Calculated properties

compound & symmetry & theory & result \\
\hline
AgS2 & C2/m & r2SCAN+rVV10 & hole density of states mass 2.7 m_e; effective density of valence states at 300 K 1.1e+20 per cm³; distance to the next valence band 0.01 eV \\
CaAuBr4 & P21/c & r2SCAN+rVV10 & hole density of states mass 5.7 m_e; effective density of valence states at 300 K 3.5e+20 per cm³; distance to the next valence band of its spin 0.00 eV \\
MnTc2O8 & C2/m & r2SCAN+rVV10 & hole density of states mass 13 m_e; effective density of valence states at 300 K 1.1e+21 per cm³; distance to the next valence band of its spin 0.00 eV \\
NaSnBr₃ & Cmc2₁ & r2SCAN+rVV10 & hole density of states mass 4.0 m_e; effective density of valence states at 300 K 2e+20 per cm³; distance to the next valence band 0.53 eV \\